Computed values

Compound  Symmetry  Case  Method  Remark  Result  measured
S1 Se3 Sn5 Te1  #160  -  PET-OMAD-S (machine-learned potential)  -  bulk elastic modulus 53 GPa  -
H2 Te1 Zr1  #160  -  HSEsol  -  calculated bandgap energy 0.57 eV  -
Li1 P1 Sr1  #129  -  DFT (r2SCAN)  -  ΔH_f -1.16 eV/atom  -
Ag2 Mg1 Se4  #88  -  PET-OMAD-S (machine-learned potential)  -  mean atomic volume 22.0 Å³ per atom  -
Bi1 Cs1 F6 K2  #146  at a pressure of 1.5 GPa  DFT (r2SCAN)  -  cell parameter a 6.712 Å; crystal density 4.371 g/cm^3; average nearest-neighbor distance ⟨d_NN⟩ 2.371 Å; shortest center-to-vertex distance in the K coordination polyhedron 2.536 Å; maximum first-shell K–neighbour separation r_max 2.647 Å; relative volume change -6.534 %  -
Bi1 Mo1 N3  #63  -3% equibiaxial strain in (001)  DFT (PBEsol)  -  wavenumber of the lowest-lying optical phonon at the Brillouin zone centre (negative if imaginary) 61.04 cm-1  -
RbTlO2  R-3m  -  DFT (PBEsol)  without LO-TO splitting  ω_max(Γ) 411 cm-1  -
Cr3Si  Pm-3n  -3.6% biaxial strain in the (001) plane  DFT (r2SCAN)  -  crystal density 7.171 g/cm^3; average nearest-neighbor distance ⟨d_NN⟩ 2.253 Å; shortest center-to-vertex distance in the Si coordination polyhedron 2.415 Å; maximum first-shell Si–neighbour separation r_max 2.527 Å; ε_⊥ (normal to the (001) plane) 2.030 %  unstrained Cr3Si (A15, Pm-3n): density 6430 kg/m³, or 6.43 g/cm³